Calculated properties

r2SCAN+rVV10 run on clean In0.5Ga0.5As(110), etch step *Ga + *AsH2 + HF(g) → *Ga-F + AsH3(g) (HF turning AsH2 into AsH3, with its F going to Ga; once the site has reacted with 2 HF), computational cell spanning 1.46 nm² in the surface plane (remark: not checked against measurements; the alloy is an ordered stand-in) finished: ΔE_ads prior to reaction (< 0 when bound) = -0.55 eV, overall reaction energy (isolated reactants to isolated products) = 0.68 eV, ΔE_rxn from isolated reactants to adsorbed products (before desorption) = -0.21 eV
HSE06 on r2SCAN geometries run on amorphous In-Zn mixed oxide with a molar In-to-Zn ratio of 2:1, O atom (bonded to 3 In and 1 Zn; 3.99 Å from the defect) at interstitial H (charge -1; as H on metal; nearest metals In at 1.9 Å, In at 1.9 Å, In at 2.5 Å, In at 3.1 Å and In at 3.4 Å) (remark: such values missed their lab check; a learned potential made the glass; the structure isn't a minimum in HSE06; usually not the lowest form at this charge; includes a lasting rearrangement of the glass; the sign means little, as η is near 1) finished: ¹⁷O C_Q = 2.65 MHz
r2SCAN+rVV10 on rev-vdW-DF2 geometries run on one lead atom on an unsupported 1H-NbS2 monolayer with a pair of sulfur vacancies stacked directly above one another in the two faces (remark: this method missed its lab check; noisy, as this method makes the sheet falsely magnetic; a lower state that displaces an atom of the sheet isn't counted) finished: adsorption energy at the most stable site, relative to the isolated atom (positive = bound) = 3.98 eV, ΔE at the most stable site, relative to an adatom on the defect-free sheet = -0.28 eV
DFT-r2SCAN run on rutile GeO2 (space group P42/mnm), S on O's site next to a vacancy of O, in the lowest form on its migration path (remark: a rival form or path lies close; not checked against measurements) finished: relaxation volume in charge state +2 with the Fermi level at the valence band maximum = 15.0 Å3, Ω_rel for q = +2 with E_F at the conduction-band minimum = 31.5 Å3
HSE06 ΔSCF on r2SCAN+rVV10 geometries run on chlorinated α-phase Al2O3(0001) bearing 5.1 terminal chlorine (Cl) and 5.1 bridging OH groups per nm², C atom (in C4H10AlO; bonded to 3 H and C; 1.4 Å above the adsorbate-free surface's top heavy atom) of the adsorbed product of the step O-H* + AlMe2(OiPr) → O-AlMe(OiPr)* + CH4, adsorbed at an areal density of 0.73/nm² (remark: its lab check passed, but had no case like this; the product may have lower forms) finished: E_B(C 1s) (adsorbate-free surface E_vac = 0, calibrated to one experimental line) = 290.84 eV
DFT-r2SCAN run on Ir (space group Fm-3m, #225), Sc on a lattice site (remark: not checked against measurements) finished: Sc defect formation energy (reference: elemental bulk Sc) = -2.45 eV
PBEsol ΔSCF on r2SCAN+rVV10 geometries run on uncovered (111) face of CoSi2 with a terminal silicon–cobalt–silicon trilayer, surface Co atom (bonded to 7 Si, and to Hf of the adsorbate; 0.5 Å below the adsorbate-free surface's top heavy atom) beside intact adsorbed HfI4, adsorbed at an areal density of 0.91/nm² (remark: its lab check passed, but had no case like this; at best metastable, as a reacted form is lower) finished: ΔBE(Co 2p3/2) vs. the substrate peak = 0.17 eV
r2SCAN+rVV10 run on Pd(111) with 1.0×10¹⁴ cm⁻² Cl adsorbed on the terrace, etch step *PdCl + *Cl → PdCl2(g) (the Pd is an adatom, and takes Cl from the terrace), simulation cell with a 1.05 nm² cross-section parallel to the surface (remark: r2SCAN+rVV10's magnetism here may be an artefact) finished: QTAIM charge of the reacting Cl atom in the transition state = -0.44 e
one-shot HSE06 on r2SCAN+rVV10 orbitals and geometries run on substrate-free ZrO2 film 6 cation layers thick, cut parallel to the (111) plane of the monoclinic P21/c crystal, bare, La_Zr (1) with H_i (1) per 49 Å² cell, both in the first subsurface cation layer (remark: not checked against measurements) finished: E_sol (from H2O and hexagonal La2O3, releasing m-ZrO2) = -0.042 eV per La
DD-r2SCAN run on β-CSi, Mn dopant on a Si site, N↑ − N↓ equivalent to 4 μB at q = -1 and 5 μB at q = -2 (remark: such values missed their lab check) finished: reorganization energy in charge state -1, from the optimized geometry of charge state -2 = 0.33 eV, S (q = -1, from the q = -2 geometry) = 4.8, energy of the effective phonon mode at charge -1, 1D configuration coordinate for the -1/-2 transition = 60 meV, reorganization energy in charge state -2, from the optimized geometry of charge state -1 = 0.36 eV, S (q = -2, from the q = -1 geometry) = 5.1, energy of the effective phonon mode at charge -2, 1D configuration coordinate for the -1/-2 transition = 63 meV
HSE06 (relaxed in HSE06) run on F_O in amorphous Ga-Zn oxide (Ga:Zn = 1:2), O site originally coordinated by Ga (1.89 Å) and three Zn (1.96, 2.01 and 2.02 Å) (remark: a learned potential made the glass; not checked against measurements; one site in one model) finished: Fermi level, counted upwards from the conduction band minimum, at which the ion takes two electrons and parts into a neutral O vacancy and a distant ion (charge +1) = 0.34 eV
RPBE//r2SCAN+rVV10 run on hydrogen-terminated (100) surface of Si0.5Ge0.5 in the 2×1 reconstruction, each dimer atom singly capped, following adsorption of 6.5 oxygen atoms per square nanometer, removal of one surface atom as GeO(g), simulation cell with a 1.23 nm² cross-section parallel to the surface (remark: not checked against measurements; a rebuilt layer, which a real surface needn't reach; an upper bound; one random arrangement of the alloy) finished: E_removal (easiest site found, any ligands from the surface) = 4.00 eV
r2SCAN+rVV10 run on pristine RuAl(110), surface Al atom (bonded to 6 Ru and 3 Al, and to C and 2 Co of the adsorbate; level with the adsorbate-free surface's top heavy atom) beside intact adsorbed dicobalt hexacarbonyl tert-butylacetylene, adsorbed at an areal density of 1.00/nm² (remark: partly dissociated, with a bond stretched by over 18%; at best metastable, as a reacted form is lower) finished: d_min(Al–Ru) = 2.53 Å, Al-Ru bond length (max) = 2.68 Å, d_min(Al–Al) = 2.93 Å, largest bonded Al–Al distance = 3.01 Å, bond length between surface Al and adsorbate C = 2.17 Å, d_min(Al_surf–Co_ads) = 2.56 Å
DFT-PBEsol run on RuSi (space group Pm-3m), in shear on (110) along [001], other stresses relaxed (remark: past the first instability in r2SCAN) finished: shear stress based on instantaneous area at a shear strain γ of 35% = 17.0 GPa, shear stress based on instantaneous area at a shear strain γ of 38.5% = 16.8 GPa
PBEsol on HSE06 geometries run on h-BN (space group P63/mmc, #194), C–C complex (C_{N}–C_{N}), at the measured lattice, charge -1, spin 1/2, about C2v symmetry, nucleus: N with 3 B at 1.41 to 1.45 Å, 2.58 Å from the atom with the most spin finished: isotropic part of the nitrogen-14 hyperfine tensor = -1.18 MHz, ¹⁴N anisotropic hyperfine constant b (A∥ = a + 2b) = -0.23 MHz, quadrupolar coupling constant C_Q for nitrogen-14 = 0.53 MHz, Voronoi spin population of the atom = -0.003 electrons
DFT-HSE06 run on diamond cubic Si (space group Fd-3m, #227), Au–Cr complex (Au_{Si}–Cr_{i}), charge -1, spin 2, about Cs symmetry, nucleus: Si with 4 Si at 2.31 to 2.36 Å, 4.8 Å from the atom with the most spin, mean of 2 alike (remark: sensitive to the k-mesh; the isotropic part lacks core polarization) finished: smallest-magnitude principal value of the ²⁹Si hyperfine tensor = -7.12 MHz, ²⁹Si principal hyperfine coupling constant (intermediate in magnitude) = -7.21 MHz, silicon-29 hyperfine interaction along the principal axis of strongest coupling = -7.40 MHz
LAK on r2SCAN geometries run on non-crystalline In–Ga–Zn oxide with [In]:[Ga]:[Zn] = 1:4:1, Zn atom (bonded to 5 O at 1.97 to 2.19 Å), no defects, quench #4 (remark: such values missed their lab check; a learned potential made the glass) finished: ⁶⁷Zn NMR quadrupolar coupling parameter C_Q = 21.0 MHz
r2SCAN-D4//ωB97X-D3(BJ) run on gaseous W(CO)5(PMe3), name: pentacarbonyl(trimethylphosphine)tungsten (remark: not checked against measurements; more diffuse functions might bind the anion more) finished: electron affinity (adiabatic) = 0.51 eV, E(neutral) − E(anion) at the anion's equilibrium geometry = 0.47 eV
HSE06 on r2SCAN geometries run on amorphous In-Ga-Zn oxide (In:Ga:Zn = 3:1:1), O atom (bonded to 3 In and 1 Zn; 3.51 Å from the defect) at interstitial H (charge -1; as H on metal; nearest metals Ga at 1.8 Å, In at 1.9 Å, Zn at 3.0 Å, In at 3.4 Å and In at 3.4 Å) (remark: such values missed their lab check; a learned potential made the glass; usually not the lowest form at this charge) finished: ¹⁷O C_Q = 2.26 MHz
RPBE on r2SCAN geometries run on an extra Si atom in amorphous Ti37Al27C36, relaxed from the largest voids, mean over sites (remark: not checked against measurements; a learned potential made the glass; an estimate, as the glass settled further at some sites) finished: formation energy in the Si-rich limit (bulk Si reference) = 0.24 eV
LAK on r2SCAN geometries run on amorphous In-Ga oxide (In:Ga = 1:2), O atom (bonded to 1 In and 2 Ga at 1.87 to 2.18 Å), defect-free, quenched sample 5 (remark: such values missed their lab check; a learned potential made the glass) finished: ¹⁷O C_Q = 4.63 MHz
rev-vdW-DF2 run on amorphous SiO2 surface with 4.1 OH groups per nm², band of the antisymmetric Si-O stretch of O bonded to two Si (the lower in wavenumber of 2 such; one mode per cell) at the reacting site after the step O-H* + O-SiMe2(NMe2)* → (O)2SiMe2* + HNMe2 (earlier: SiMe2(NMe2)2 binds at O-H and loses NMe2 as HNMe2), cell covering 1.5 square nanometres (remark: such values missed their lab check in r2SCAN+rVV10; one small patch, and a learned potential made the glass; the product may have lower forms) finished: wave number (harmonic) = 913 cm^-1
RPBE run on substitutional Ti on Ni sites at the (111) twin boundary of MnP-type NiSi, 1.14 nm² per solute atom (remark: not checked against measurements; may depend strongly on the coverage; the cut leaves faces that lie above the crystal's plain ones) finished: Rice-Wang ΔW_sep per solute, most favorable free-surface site on either side of the fracture (< 0 embrittling) = -0.23 eV
DFT-r2SCAN run on near-interface Si dangling bond (N3 backbonds) + SH, Si3N4 on polar GaN, amorphous Si3N4 on GaN(000-1) (N face), interface no. 2, 5.1 Å from the interface into the Si3N4 (remark: one site in one model; shallow levels aren't counted; a lower structure may be missing; the passivant also bonds to other atoms; its rebonding leaves an atom further out short of a bond; its depth differs with its charge) finished: equilibrium charge state with E_F = E_VBM of GaN = 2 e, stable charge q at the GaN conduction-band edge Fermi level position = 0.00 e
rev-vdW-DF2 run on AlF/Rh(100) (remark: this method missed its lab check on binding energies) finished: harmonic Gibbs free energy of adsorption at 10 Pa and 200 °C = -2.43 eV, harmonic Gibbs free energy of adsorption at 10 Pa and 300 °C = -2.19 eV, harmonic Gibbs free energy of adsorption at 10 Pa and 400 °C = -1.96 eV
r2SCAN with HSE06 band edges run on AlInP2 (space group P-4m2, #115), Ga dopant on an Al site, chemical potentials referenced to the elemental phases (remark: not checked against measurements) finished: E_form (E_F at midgap) = 0.50 eV, equilibrium charge state for a mid-gap Fermi level = 0.00 e
r2SCAN+rVV10 run on Mg_6/TiN(100) (clean surface), most stable of the structures adsorbed flat finished: shortest intracluster Mg–Mg distance = 2.95 Å, distance to the nearest surface N atom = 2.14 Å, Σm_Hirshfeld over the cluster atoms (spin only) = 0.4 μ_B, E_adh (vs. isolated cluster at its as-adsorbed geometry, positive if bound) = 7.65 eV
RPBE//rev-vdW-DF2 run on the reaction Al(C2H5)3* → Al(C2H5)2* + C2H5* on Al-terminated Al3Ta(110) precovered with 5.7 Br per nm², 1.4 nm² cell (remark: the barrier may be far too high, as the path may not begin at the reactant's lowest pose; the layer rearranges into a higher form than its reference, and a lower one may exist; any barrier to entering the layer is left out; only an estimate, as no saddle converged) finished: apparent activation energy relative to the gas-phase reactant = 0.46 eV
ωB97M-V/SMD//B3LYP-D4 with no outer waters run on aqueous conversion of [Ba(C10H12N2O8)(H2O)2]²⁻ (roughly dodecahedral, singlet, ligand bound by 2 amine N and 4 carboxyl O) to [Ba(C10H12N2O8)]²⁻ (pentagonal pyramidal, singlet, ligand bound by 2 amine N and 4 carboxyl O), balanced by liquid water; ligand, in any protonation state: ethylenediaminetetraacetate (remark: not checked against measurements) finished: standard-state Gibbs free energy change (25 °C) = 5.2 kJ mol⁻¹
r2SCAN ΔSCF run on amorphous Ga-Zn mixed oxide with a molar Ga-to-Zn ratio of 1:1, Ga atom (neighbours O at 1.88, 1.88, 1.89 and 1.95 Å; nearest metal Zn at 3.02 Å; 2.27 Å from the defect) at an O vacancy (charge +2; the missing O was bonded to 1 Ga and 2 Zn; nearest metals Ga at 2.3 Å, Zn at 2.4 Å, Zn at 2.9 Å, Ga at 2.9 Å and Ga at 3.1 Å) (remark: not checked against measurements; a learned potential made the glass; without the cell's charged background, about 0.2 eV higher per unit of positive charge) finished: ΔBE(Ga 2p) relative to the Ga mean in the defect-free film = 1.14 eV
TASK run on near-interface N_O in an a-Al2O3/a-InGaZnO4 stack, d = 2.6 Å from interface 2 into a-Al2O3, local coordination 2 × Al (remark: one site in one model; its depth differs with its charge; the same calculation in HSE06 missed its lab check) finished: Hubbard U of the defect level, U_eff, with q = 0 as the middle charge state = 0.87 eV
RPBE//rev-vdW-DF2 run on reaction NH* + O* → OH* + N* on Al/Cu-terminated η2-CuAl(001) (axes b < c < a) finished: activation barrier with respect to the separately adsorbed reactants = 1.54 eV